Relaxed structures from a DFT study of Pt(MeCp)Me3 adsorbed on Si(100)-(2×1), with one NH2 and one H on each dimer, and every NH2 on the same side of the row

They can include metastable forms and reference structures, such as a clean host or a free molecule. Learned potentials proposed many of the starting structures, and made any amorphous part.

A slab (C9H44N4PtSi56), relaxed in r2SCAN+rVV10 with the first 32 atoms held:
114
Lattice="10.8715 0 0 0 10.8715 0 0 0 32" pbc="T T F"
H 0.806 0.806 5.006
H 6.239 0.804 5
H 1.912 1.912 5.006
H 7.35 1.914 5
H 3.524 3.524 5.006
H 8.957 3.522 5
H 4.63 4.63 5.006
H 10.068 4.632 5
H 0.804 6.239 5
H 6.242 6.242 5.006
H 7.348 7.348 5.006
H 1.914 7.35 5
H 3.522 8.957 5
H 8.959 8.959 5.006
H 4.632 10.068 5
H 10.066 10.066 5.006
Si 0 0 5.928
Si 5.436 0 5.928
Si 2.718 2.718 5.928
Si 8.154 2.718 5.928
Si 0 5.436 5.928
Si 5.436 5.436 5.928
Si 2.718 8.154 5.928
Si 8.154 8.154 5.928
Si 4.077 1.359 7.287
Si 9.513 1.359 7.287
Si 1.359 4.077 7.287
Si 6.795 4.077 7.287
Si 4.077 6.795 7.287
Si 9.513 6.795 7.287
Si 1.359 9.513 7.287
Si 6.795 9.513 7.287
Si 8.13 0.025 8.643
Si 5.458 2.696 8.644
Si 10.848 2.742 8.644
Si 8.176 5.413 8.644
Si 2.696 5.458 8.643
Si 0.024 8.13 8.643
Si 5.414 8.176 8.645
Si 2.74 10.85 8.644
Si 1.36 1.363 9.92
Si 4.077 4.078 9.921
Si 6.795 6.794 9.922
Si 9.514 9.514 9.915
Si 6.795 1.361 10.082
Si 9.511 4.076 10.083
Si 1.36 6.793 10.081
Si 4.078 9.514 10.081
Si 2.721 2.717 11.241
Si 5.438 5.432 11.242
Si 8.16 8.153 11.234
Si 0.003 10.87 11.232
Si 8.159 2.711 11.485
Si 0.008 5.427 11.48
Si 2.727 8.145 11.477
Si 5.443 10.868 11.48
Si 9.604 1.29 12.729
Si 4.013 1.432 12.726
Si 1.45 4.013 12.736
Si 6.722 4.143 12.73
Si 4.166 6.729 12.733
Si 9.45 6.866 12.718
Si 6.888 9.448 12.724
Si 1.292 9.581 12.712
Si 2.216 0.499 13.93
Si 4.924 3.227 13.95
Si 7.649 5.947 13.925
Si 10.37 8.665 13.928
Si 0.528 2.224 13.965
Si 3.235 4.958 13.982
Si 5.959 7.674 13.968
Si 8.669 10.39 13.973
H 2.587 0.118 15.332
H 5.299 2.843 15.348
H 8.046 5.572 15.316
H 10.785 8.285 15.316
N 8.33 0.011 15.606
N 0.219 2.683 15.623
N 2.923 5.456 15.621
N 5.665 8.175 15.614
H 10.48 3.483 15.745
H 2.435 6.333 15.75
H 5.09 9.001 15.73
H 8.008 0.96 15.752
H 10.732 1.937 16.208
H 8.168 3.304 16.232
H 2.521 4.761 16.238
H 10.288 5.866 16.226
H 5.334 7.453 16.245
H 7.774 10.248 16.166
H 8.27 7.796 16.634
H 6.419 5.299 16.884
C 8.012 3.063 17.288
C 10.193 5.84 17.302
H 6.97 2.769 17.423
H 9.459 8.831 17.426
H 8.657 2.231 17.582
C 8.768 7.999 17.584
H 0.517 4.034 17.895
C 6.554 5.319 17.968
C 9.497 6.803 18.087
C 10.792 4.884 18.19
H 6.427 6.34 18.336
H 8.008 8.323 18.297
H 5.802 4.678 18.427
Pt 8.47 4.717 18.432
C 10.453 5.25 19.511
C 9.642 6.428 19.456
H 6.732 3.108 19.649
C 7.63 3.635 19.97
H 8.361 2.906 20.323
H 9.245 6.972 20.3
H 10.738 4.72 20.407
H 7.372 4.318 20.781

A slab (C9H44N4PtSi56), relaxed in r2SCAN+rVV10 with the first 32 atoms held:
114
Lattice="10.8715 0 0 0 10.8715 0 0 0 32" pbc="T T F"
H 0.806 0.806 5.006
H 6.239 0.804 5
H 1.912 1.912 5.006
H 7.35 1.914 5
H 3.524 3.524 5.006
H 8.957 3.522 5
H 4.63 4.63 5.006
H 10.068 4.632 5
H 0.804 6.239 5
H 6.242 6.242 5.006
H 7.348 7.348 5.006
H 1.914 7.35 5
H 3.522 8.957 5
H 8.959 8.959 5.006
H 4.632 10.068 5
H 10.066 10.066 5.006
Si 0 0 5.928
Si 5.436 0 5.928
Si 2.718 2.718 5.928
Si 8.154 2.718 5.928
Si 0 5.436 5.928
Si 5.436 5.436 5.928
Si 2.718 8.154 5.928
Si 8.154 8.154 5.928
Si 4.077 1.359 7.287
Si 9.513 1.359 7.287
Si 1.359 4.077 7.287
Si 6.795 4.077 7.287
Si 4.077 6.795 7.287
Si 9.513 6.795 7.287
Si 1.359 9.513 7.287
Si 6.795 9.513 7.287
Si 8.13 0.024 8.643
Si 5.456 2.694 8.643
Si 10.848 2.742 8.644
Si 8.178 5.415 8.644
Si 2.695 5.458 8.643
Si 0.021 8.13 8.643
Si 5.414 8.177 8.644
Si 2.742 10.851 8.644
Si 1.36 1.362 9.92
Si 4.073 4.074 9.92
Si 6.798 6.798 9.922
Si 9.51 9.512 9.916
Si 6.793 1.359 10.082
Si 9.513 4.078 10.084
Si 1.356 6.792 10.08
Si 4.08 9.515 10.082
Si 2.714 2.719 11.247
Si 5.444 5.425 11.229
Si 8.155 8.159 11.245
Si 0.005 10.864 11.228
Si 8.158 2.711 11.478
Si 0.007 5.429 11.487
Si 2.723 8.146 11.47
Si 5.444 10.867 11.486
Si 9.603 1.287 12.713
Si 4.005 1.428 12.724
Si 6.73 4.147 12.726
Si 4.168 6.725 12.705
Si 9.445 6.868 12.724
Si 6.887 9.453 12.748
Si 1.296 9.582 12.714
Si 1.445 4.013 12.75
Si 2.207 0.505 13.933
Si 4.93 3.223 13.937
Si 7.642 5.955 13.929
Si 10.376 8.661 13.934
Si 0.505 2.224 13.97
Si 3.248 4.962 13.969
Si 5.931 7.674 13.965
Si 8.693 10.389 13.982
H 2.583 0.122 15.332
H 5.309 2.83 15.334
H 8.046 5.574 15.317
H 10.768 8.297 15.332
N 8.447 0.003 15.643
N 0.12 2.636 15.615
N 2.961 5.486 15.612
N 5.531 8.15 15.589
H 2.325 6.27 15.711
H 5.221 9.103 15.725
H 7.809 0.772 15.807
H 10.65 3.568 15.807
H 10.414 1.954 16.094
H 4.931 7.519 16.107
H 2.651 4.761 16.249
H 10.437 5.785 16.182
H 8.236 10.13 16.298
H 8.023 3.426 16.429
H 5.973 5.233 16.523
H 7.776 7.232 17.03
C 10.747 5.774 17.232
H 0.586 4.964 17.405
C 8.015 3.62 17.492
H 0.362 6.725 17.456
H 9.332 7.95 17.514
C 5.832 5.028 17.585
H 4.962 4.372 17.674
C 8.491 7.34 17.848
H 5.595 5.966 18.089
C 7.034 4.383 18.181
H 9.83 2.522 18.251
Pt 9.108 5.464 18.44
C 8.966 3.136 18.455
H 8.006 7.836 18.692
H 10.49 7.463 19.517
C 7.387 4.394 19.566
C 8.57 3.607 19.727
C 10.207 6.469 19.861
H 0.238 5.898 20.088
H 6.823 4.871 20.353
H 9.089 3.428 20.656
H 9.598 6.564 20.762

A slab (C9H44N4PtSi56), relaxed in r2SCAN+rVV10 with the first 32 atoms held:
114
Lattice="10.8715 0 0 0 10.8715 0 0 0 32" pbc="T T F"
H 0.806 0.806 5.006
H 6.239 0.804 5
H 1.912 1.912 5.006
H 7.35 1.914 5
H 3.524 3.524 5.006
H 8.957 3.522 5
H 4.63 4.63 5.006
H 10.068 4.632 5
H 0.804 6.239 5
H 6.242 6.242 5.006
H 7.348 7.348 5.006
H 1.914 7.35 5
H 3.522 8.957 5
H 8.959 8.959 5.006
H 4.632 10.068 5
H 10.066 10.066 5.006
Si 0 0 5.928
Si 5.436 0 5.928
Si 2.718 2.718 5.928
Si 8.154 2.718 5.928
Si 0 5.436 5.928
Si 5.436 5.436 5.928
Si 2.718 8.154 5.928
Si 8.154 8.154 5.928
Si 4.077 1.359 7.287
Si 9.513 1.359 7.287
Si 1.359 4.077 7.287
Si 6.795 4.077 7.287
Si 4.077 6.795 7.287
Si 9.513 6.795 7.287
Si 1.359 9.513 7.287
Si 6.795 9.513 7.287
Si 8.13 0.024 8.642
Si 5.457 2.693 8.643
Si 10.85 2.742 8.643
Si 8.178 5.415 8.646
Si 2.695 5.458 8.64
Si 0.018 8.131 8.644
Si 5.415 8.177 8.645
Si 2.743 10.851 8.646
Si 1.36 1.362 9.921
Si 4.069 4.071 9.916
Si 6.799 6.8 9.925
Si 9.506 9.513 9.92
Si 6.792 1.354 10.08
Si 9.515 4.076 10.083
Si 1.358 6.792 10.076
Si 4.083 9.516 10.084
Si 2.716 2.717 11.249
Si 5.442 5.42 11.222
Si 0.005 10.864 11.23
Si 8.151 8.164 11.253
Si 8.16 2.703 11.472
Si 0.013 5.428 11.482
Si 2.721 8.149 11.469
Si 5.447 10.865 11.494
Si 9.601 1.285 12.717
Si 4.004 1.425 12.728
Si 6.731 4.139 12.71
Si 4.158 6.714 12.696
Si 9.453 6.866 12.714
Si 1.3 9.584 12.716
Si 1.443 4.009 12.752
Si 6.877 9.448 12.77
Si 2.21 0.502 13.941
Si 4.935 3.222 13.933
Si 7.641 5.954 13.893
Si 10.383 8.656 13.93
Si 0.507 2.218 13.973
Si 3.25 4.952 13.971
Si 5.907 7.652 13.957
Si 8.697 10.381 13.985
H 2.579 0.123 15.34
H 5.311 2.843 15.335
H 8.029 5.572 15.282
H 10.768 8.296 15.332
N 5.298 8.064 15.528
N 0.133 2.643 15.619
N 2.98 5.471 15.624
H 2.308 6.224 15.734
N 8.47 10.853 15.656
H 10.674 3.58 15.804
H 7.736 0.651 15.855
H 4.696 7.372 15.962
H 10.43 1.97 16.114
H 10.319 5.727 16.134
H 8.144 3.365 16.159
H 5.925 8.468 16.209
H 2.718 4.731 16.266
H 8.431 10.105 16.337
H 8.234 7.45 16.617
H 6.12 4.947 16.923
C 7.882 3.609 17.178
C 10.534 5.77 17.206
H 0.101 6.745 17.424
H 0.377 4.99 17.479
C 6.811 4.439 17.582
C 8.359 7.416 17.702
H 9.158 8.098 17.995
H 7.43 7.72 18.191
Pt 8.784 5.474 18.258
H 9.41 2.494 18.396
C 8.558 3.156 18.36
C 6.814 4.51 19.01
C 7.887 3.698 19.491
H 10.44 7.123 19.548
H 6.104 5.043 19.624
C 9.784 6.308 19.851
H 10.382 5.529 20.328
H 9.048 6.693 20.56
C 8.228 3.443 20.919
H 9.271 3.147 21.028
H 7.608 2.636 21.317
H 8.057 4.328 21.532

A slab (C9H44N4PtSi56), relaxed in r2SCAN+rVV10 with the first 32 atoms held:
114
Lattice="10.8715 0 0 0 10.8715 0 0 0 32" pbc="T T F"
H 0.806 0.806 5.006
H 6.239 0.804 5
H 1.912 1.912 5.006
H 7.35 1.914 5
H 3.524 3.524 5.006
H 8.957 3.522 5
H 4.63 4.63 5.006
H 10.068 4.632 5
H 0.804 6.239 5
H 6.242 6.242 5.006
H 7.348 7.348 5.006
H 1.914 7.35 5
H 3.522 8.957 5
H 8.959 8.959 5.006
H 4.632 10.068 5
H 10.066 10.066 5.006
Si 0 0 5.928
Si 5.436 0 5.928
Si 2.718 2.718 5.928
Si 8.154 2.718 5.928
Si 0 5.436 5.928
Si 5.436 5.436 5.928
Si 2.718 8.154 5.928
Si 8.154 8.154 5.928
Si 4.077 1.359 7.287
Si 9.513 1.359 7.287
Si 1.359 4.077 7.287
Si 6.795 4.077 7.287
Si 4.077 6.795 7.287
Si 9.513 6.795 7.287
Si 1.359 9.513 7.287
Si 6.795 9.513 7.287
Si 8.133 0.024 8.643
Si 5.461 2.7 8.643
Si 10.846 2.743 8.637
Si 8.168 5.417 8.65
Si 2.696 5.463 8.644
Si 0.026 8.133 8.647
Si 5.411 8.173 8.642
Si 2.742 10.838 8.644
Si 1.351 1.353 9.903
Si 4.085 4.089 9.919
Si 6.778 6.794 9.933
Si 9.514 9.515 9.921
Si 6.797 1.36 10.077
Si 9.518 4.082 10.077
Si 1.368 6.801 10.088
Si 4.069 9.489 10.087
Si 0.004 0.004 11.241
Si 2.724 2.706 11.198
Si 8.156 8.149 11.23
Si 5.417 5.447 11.277
Si 8.164 2.721 11.471
Si 0.014 5.437 11.476
Si 2.728 8.129 11.524
Si 5.441 10.848 11.455
Si 9.596 1.305 12.73
Si 4.006 1.412 12.67
Si 1.467 3.998 12.691
Si 6.742 4.155 12.719
Si 9.447 6.868 12.716
Si 6.878 9.443 12.713
Si 1.288 9.589 12.733
Si 4.154 6.709 12.836
Si 2.224 0.52 13.924
Si 0.533 2.241 13.95
Si 4.973 3.156 13.896
Si 10.335 8.688 13.914
Si 3.243 4.843 14.016
Si 7.668 5.945 13.951
Si 5.981 7.685 14.008
Si 8.649 10.405 13.957
H 5.414 2.668 15.229
H 2.63 0.188 15.324
H 8.095 5.559 15.332
H 10.673 8.347 15.321
N 8.343 0.009 15.601
N 0.299 2.792 15.595
N 5.717 8.257 15.63
H 7.881 0.897 15.746
H 10.512 3.551 15.727
N 2.635 5.019 15.704
H 5.221 9.135 15.715
H 1.95 4.262 15.832
H 5.437 5.275 15.805
H 2.078 5.87 15.836
H 2.502 8.482 15.833
H 7.924 10.181 16.202
H 0.111 2.079 16.29
H 5.347 7.6 16.307
H 3.411 2.526 16.513
H 10.808 6.814 16.649
H 6.141 4.101 16.93
C 5.539 5.009 16.863
C 2.233 8.662 16.883
H 1.406 9.376 16.867
H 6.064 5.809 17.392
C 0.711 6.62 17.378
H 3.087 9.147 17.361
H 4.875 2.455 17.525
C 3.848 2.819 17.471
C 1.858 7.409 17.599
Pt 3.682 4.846 17.71
C 0.76 5.512 18.237
H 3.267 2.382 18.286
H 0.024 4.722 18.301
C 2.634 6.783 18.606
C 1.933 5.59 19.021
H 3.428 7.272 19.154
H 5.659 4.252 19.346
C 4.635 4.593 19.501
H 2.091 5.059 19.948
H 4.108 3.845 20.096
H 4.655 5.531 20.059

A slab (C9H44N4PtSi56), relaxed in r2SCAN+rVV10 with the first 32 atoms held:
114
Lattice="10.8715 0 0 0 10.8715 0 0 0 32" pbc="T T F"
H 0.806 0.806 5.006
H 6.239 0.804 5
H 1.912 1.912 5.006
H 7.35 1.914 5
H 3.524 3.524 5.006
H 8.957 3.522 5
H 4.63 4.63 5.006
H 10.068 4.632 5
H 0.804 6.239 5
H 6.242 6.242 5.006
H 7.348 7.348 5.006
H 1.914 7.35 5
H 3.522 8.957 5
H 8.959 8.959 5.006
H 4.632 10.068 5
H 10.066 10.066 5.006
Si 0 0 5.928
Si 5.436 0 5.928
Si 2.718 2.718 5.928
Si 8.154 2.718 5.928
Si 0 5.436 5.928
Si 5.436 5.436 5.928
Si 2.718 8.154 5.928
Si 8.154 8.154 5.928
Si 4.077 1.359 7.287
Si 9.513 1.359 7.287
Si 1.359 4.077 7.287
Si 6.795 4.077 7.287
Si 4.077 6.795 7.287
Si 9.513 6.795 7.287
Si 1.359 9.513 7.287
Si 6.795 9.513 7.287
Si 8.131 0.022 8.642
Si 5.457 2.694 8.643
Si 10.85 2.741 8.645
Si 8.18 5.414 8.645
Si 2.694 5.46 8.641
Si 0.02 8.13 8.645
Si 5.413 8.178 8.643
Si 2.74 10.853 8.646
Si 1.36 1.363 9.926
Si 4.072 4.077 9.915
Si 6.798 6.798 9.919
Si 9.507 9.51 9.921
Si 6.798 1.359 10.078
Si 9.519 4.08 10.085
Si 1.356 6.79 10.08
Si 4.078 9.515 10.082
Si 2.713 2.732 11.246
Si 5.444 5.426 11.225
Si 8.154 8.15 11.249
Si 0.003 10.862 11.233
Si 8.164 2.711 11.475
Si 0.013 5.427 11.493
Si 2.72 8.146 11.471
Si 5.446 10.869 11.479
Si 9.579 1.264 12.72
Si 4.017 1.441 12.709
Si 6.738 4.15 12.714
Si 4.154 6.71 12.702
Si 9.447 6.864 12.729
Si 6.861 9.431 12.743
Si 1.29 9.574 12.719
Si 1.433 3.999 12.768
Si 2.231 0.502 13.904
Si 4.947 3.228 13.93
Si 7.641 5.952 13.93
Si 10.365 8.664 13.944
Si 0.489 2.174 13.966
Si 3.25 4.944 13.978
Si 5.902 7.653 13.963
Si 8.637 10.362 13.984
H 2.64 0.132 15.287
H 5.337 2.86 15.327
H 8.013 5.563 15.329
H 10.751 8.278 15.34
N 5.307 8.114 15.528
N 10.844 2.396 15.627
N 3.015 5.46 15.636
N 8.136 10.694 15.619
H 7.217 0.229 15.748
H 10.035 2.991 15.758
H 2.276 6.134 15.797
H 4.805 7.385 16.024
H 5.941 8.6 16.148
H 8.803 0.315 16.201
H 4.794 0.071 16.275
H 0.692 2.669 16.286
H 2.948 4.726 16.331
H 2.882 2.292 16.522
H 2.743 8.877 16.619
H 0.744 10.675 16.669
C 4.993 0.409 17.295
H 5.441 1.402 17.269
C 2.307 9.319 17.504
C 1.266 10.276 17.526
C 2.976 2.336 17.612
H 5.683 10.589 17.785
H 3.829 2.969 17.862
H 2.074 2.772 18.053
Pt 3.208 0.418 18.334
H 10.668 1.524 18.639
C 2.734 9.093 18.852
C 1.018 10.657 18.89
H 3.496 8.401 19.174
C 10.819 0.713 19.354
H 5.098 1.927 19.449
H 9.865 0.186 19.451
C 1.925 9.915 19.694
C 4.302 1.295 19.842
H 0.189 1.148 20.324
H 4.746 0.505 20.452
H 3.638 1.902 20.46
H 2.007 9.988 20.769

A slab (C9H44N4PtSi56), relaxed in r2SCAN+rVV10 with the first 32 atoms held:
114
Lattice="10.8715 0 0 0 10.8715 0 0 0 32" pbc="T T F"
H 0.806 0.806 5.006
H 6.239 0.804 5
H 1.912 1.912 5.006
H 7.35 1.914 5
H 3.524 3.524 5.006
H 8.957 3.522 5
H 4.63 4.63 5.006
H 10.068 4.632 5
H 0.804 6.239 5
H 6.242 6.242 5.006
H 7.348 7.348 5.006
H 1.914 7.35 5
H 3.522 8.957 5
H 8.959 8.959 5.006
H 4.632 10.068 5
H 10.066 10.066 5.006
Si 0 0 5.928
Si 5.436 0 5.928
Si 2.718 2.718 5.928
Si 8.154 2.718 5.928
Si 0 5.436 5.928
Si 5.436 5.436 5.928
Si 2.718 8.154 5.928
Si 8.154 8.154 5.928
Si 4.077 1.359 7.287
Si 9.513 1.359 7.287
Si 1.359 4.077 7.287
Si 6.795 4.077 7.287
Si 4.077 6.795 7.287
Si 9.513 6.795 7.287
Si 1.359 9.513 7.287
Si 6.795 9.513 7.287
Si 8.13 0.024 8.644
Si 5.458 2.694 8.644
Si 10.849 2.74 8.642
Si 8.178 5.413 8.643
Si 2.696 5.458 8.644
Si 0.021 8.132 8.645
Si 5.413 8.178 8.642
Si 2.741 10.851 8.645
Si 1.357 1.361 9.921
Si 4.076 4.074 9.921
Si 6.798 6.799 9.916
Si 9.511 9.515 9.922
Si 6.793 1.356 10.084
Si 9.515 4.074 10.081
Si 1.359 6.795 10.08
Si 4.08 9.514 10.081
Si 2.716 2.717 11.243
Si 5.445 5.433 11.228
Si 8.153 8.157 11.241
Si 0.003 10.87 11.24
Si 8.163 2.706 11.478
Si 0.009 5.426 11.478
Si 2.726 8.149 11.474
Si 5.444 10.862 11.488
Si 9.604 1.292 12.737
Si 4.002 1.423 12.723
Si 1.449 4.016 12.742
Si 6.735 4.146 12.713
Si 4.172 6.73 12.713
Si 9.445 6.859 12.711
Si 6.886 9.447 12.749
Si 1.3 9.585 12.721
Si 2.206 0.509 13.947
Si 4.93 3.227 13.91
Si 7.648 5.946 13.926
Si 10.38 8.645 13.924
Si 0.516 2.239 13.982
Si 3.255 4.957 13.965
Si 5.945 7.665 13.975
Si 8.699 10.371 13.978
H 2.581 0.123 15.344
H 5.307 2.858 15.306
H 8.049 5.574 15.32
H 10.751 8.268 15.327
N 0.188 2.725 15.622
N 3.009 5.451 15.625
N 5.579 8.108 15.614
N 8.446 10.797 15.656
H 7.744 0.634 15.836
H 10.588 3.611 15.751
H 2.416 6.262 15.758
H 5.311 9.065 15.802
H 7.666 2.902 15.983
H 5.431 0.594 16.106
H 4.982 7.474 16.13
H 10.617 2.029 16.21
H 2.704 4.719 16.257
H 8.24 10.008 16.259
H 3.57 2.507 16.835
C 7.504 3.085 17.035
H 6.109 4.818 17.007
C 5.332 0.383 17.176
H 4.311 0.049 17.363
H 6.025 10.462 17.468
C 6.696 4.112 17.575
C 3.778 2.557 17.905
H 8.762 1.52 18.045
C 8.087 2.36 18.128
Pt 5.759 2.095 18.247
H 3.603 3.571 18.271
H 3.11 1.87 18.425
C 6.768 4.032 19.002
C 7.646 2.956 19.34
H 4.286 0.334 19.604
H 6.285 4.696 19.703
C 5.092 1.018 19.868
H 5.931 0.443 20.265
H 4.731 1.715 20.627
H 8.375 1.509 20.74
C 8.046 2.548 20.716
H 8.875 3.168 21.068
H 7.222 2.663 21.421
